## h-boron nitride, B vacancy (V(B)), net spin 2 μB at charge -1 and 1 μB at charge -2
HSE06 + one-dimensional multiphonon theory results
remark: one vibration describes it poorly; other routes probably dominate; such values missed their lab check badly, and real capture can be far faster
σp (direct multiphonon, 300 K, q = -2): 2.1e-24 cm²
σp (direct multiphonon, 150 K, q = -2): 3.8e-24 cm²
σp (direct multiphonon, 450 K, q = -2): 1.7e-24 cm²
direct multiphonon hole capture coefficient at 300 K for the defect in charge state -2: 1.5e-17 cm³/s
activation energy of the hole capture cross section near 300 K for charge state -2: -0.02 eV

## zinc blende silicon carbide, Zn incorporated on the Si sublattice (Zn(Si)), net spin 1 μB at charge -1 and 0 μB at charge -2
r2SCAN + one-dimensional multiphonon theory with HSE06 coupling results
remark: such values missed their lab check badly, and real capture can be far faster
electron-capture cross section of the -1 charge state at 300 K, direct multiphonon process: 9.5e-19 cm²

## beta-silicon nitride, Ta interstitial (Taᵢ), net spin 2 μB at charge +3 and 3 μB at charge +2
HISS + one-dimensional multiphonon theory with HSE06 coupling results
remark: the repulsion is overstated; such values missed their lab check badly, and real capture can be far faster
σp (direct multiphonon, 300 K, q = +2): 5.9e-24 cm²

## beta-gallium(III) oxide, S-vacancy pair (S(O)–V(Ga)), on the Ga site with 4 O neighbours at a mean 1.84 Å and the O site with 3 Ga neighbours at a mean 1.87 Å, net spin 0 μB at charge +1 and 1 μB at charge 0
HISS + one-dimensional multiphonon theory with HSE06 coupling results
remark: one charge is never the lowest (negative U); the same atoms are lower as another defect; a lower electronic state was found; it has rearranged away from the named sites; from an extrapolated curve; other routes probably dominate; such values missed their lab check badly, and real capture can be far faster
electron-capture cross section of the +1 charge state at 300 K, direct multiphonon process: 1.7e-23 cm²

## diamond cubic silicon, S-Sb pair (S(Si)–Sb(Si)), net spin 0 μB at charge +1 and 1 μB at charge 0
r2SCAN + one-dimensional multiphonon theory with HSE06 coupling results
remark: it has rearranged away from the named sites; depends on the cell's size; from an extrapolated curve; near or past the s-wave limit, so it only shows fast capture; depends on where the coupling is taken; such values missed their lab check badly, and real capture can be far faster
electron-capture cross section of the +1 charge state at 300 K, direct multiphonon process: 2.7e-13 cm²

## rutile (titanium dioxide), O vacancy (V(O)), net spin 0 μB at charge +2 and 1 μB at charge +1
HISS + one-dimensional multiphonon theory with HSE06 coupling results
remark: depends on the cell's size; from an extrapolated curve; other routes probably dominate; such values missed their lab check badly, and real capture can be far faster
electron-capture cross section of the +2 charge state at 300 K, direct multiphonon process: 1.6e-15 cm²

## alpha-aluminum oxide (R3̄c, no. 167), Ta interstitial (Taᵢ), net spin 2 μB at charge -1 and 1 μB at charge -2, in a metastable form at charge -1
r2SCAN + one-dimensional multiphonon theory with HSE06 coupling results
remark: one charge is never the lowest (negative U); such values missed their lab check badly, and real capture can be far faster
electron-capture cross section of the -1 charge state at 300 K, direct multiphonon process: 5.2e-19 cm²

## ordered Hf₀.₅Zr₀.₅O₂ (Pc, no. 7), Au incorporated on the Hf sublattice (Au(Hf)), net spin 0 μB at charge -1 and 1 μB at charge -2
r2SCAN + one-dimensional multiphonon theory with HSE06 coupling results
remark: such values missed their lab check badly, and real capture can be far faster
electron-capture cross section of the -1 charge state at 300 K, direct multiphonon process: 3.6e-19 cm²

## tetragonal STO, Ir incorporated on the Ti sublattice (Ir(Ti)), net spin 2 μB at charge +1 and 1 μB at charge 0
HISS + one-dimensional multiphonon theory with HSE06 coupling results
remark: depends on the cell's size; may include a distortion of the host itself; from an extrapolated curve; depends on where the coupling is taken; such values missed their lab check badly, and real capture can be far faster
σp (direct multiphonon, 300 K, q = 0): 1.5e-18 cm²

## α-quartz silica, C-K pair (C(O)–Kᵢ), net spin 2 μB at charge +1 and 1 μB at charge 0, in a metastable form at charge +1
DD-r2SCAN + one-dimensional multiphonon theory with HSE06 coupling results
remark: one vibration describes it poorly; the carrier changes its orbital on the way; from an extrapolated curve; such values missed their lab check badly, and real capture can be far faster
σp (direct multiphonon, 300 K, q = 0): 3.6e-18 cm²

## o-hafnia (Pca2₁, no. 29), Si incorporated on the Hf sublattice (Si(Hf)), net spin 1 μB at charge +1 and 0 μB at charge 0
HISS + one-dimensional multiphonon theory with HSE06 coupling results
remark: the carrier changes its orbital on the way; from an extrapolated curve; near or past the s-wave limit, so it only shows fast capture; such values missed their lab check badly, and real capture can be far faster
σp (direct multiphonon, 300 K, q = 0): 1.5e-14 cm²

## zinc-blende SiGe (F-43m), Cu on Si's site, an ordered alloy, net spin 0 μB at charge -1 and 1 μB at charge -2
HISS + one-dimensional multiphonon theory with HSE06 coupling results
remark: the spin is unsure; other routes probably dominate; such values missed their lab check badly, and real capture can be far faster
electron-capture cross section of the -1 charge state at 300 K, direct multiphonon process: 2.6e-23 cm²